DFT results

When intermetallic Mg₉InAl₂ [P4/mmm, no. 123] is calculated with r2SCAN, the reflection dip wavelength λ_dip is 630 nm and the reflectivity at the dip is 82 %.
When Sr₆BiAl(BO₃)₆ [R3̄, no. 148] is calculated with r²SCAN shifted to the HSE06 gap, the refractive index in the long-wavelength limit is 1.78, the clamped-ion dielectric permittivity ε(∞) is 3.16, the refractive index at 589 nm is 1.80, the long-wavelength refractive-index anisotropy is 0.027, the refractive-index anisotropy at 589 nm is 0.029 and the V-number is 47.
When Mn4InSnC2 [P-6m2] is calculated with r2SCAN, the size of the spin moment per carbon atom with spin-orbit interaction included is 0.31 μ_B.
When CaCu [P63/mmc] is calculated with r²SCAN+rVV10, the interband ε_2 at 3 eV is 3.9 and the interband ε_2 at 5 eV is 2.5.
When PS₂ [C2, no. 5] is calculated with r²SCAN+rVV10, the compression modulus is 20 GPa.
We ran r2SCAN on BeMnSe2 [I-42d] and found that its maximum spin moment within an atomic sphere is 4.24 μ_B, its mean spin splitting ⟨ΔE_s⟩ of the filled bands (topmost 1 eV) is 0.026 eV, its average spin splitting in the lowest 1 eV of unoccupied states is 0.014 eV and its stabilization energy of the best altermagnetic state over the best competing magnetic state is 21 meV per magnetic atom.
We ran r2SCAN on intermetallic SrPdIn₄ [Cmcm, no. 63] and found that its compression modulus is 56 GPa.
We ran r2SCAN on calcium yttrium bismuth oxide (CaY₂BiO₆) [R3, no. 146] and found that its first-neighbor distance r(Y–O) is 2.23 Å, its first-neighbor distance r(Bi–O) is 2.27 Å and its first-neighbor distance r(Ca–O) is 2.32 Å.